First-principles data

MS2 run on trigonal PbGe4Si [P3m1] finished: electronic density of states near the Fermi level (within about 0.2 eV) = 0.113 states/eV per atom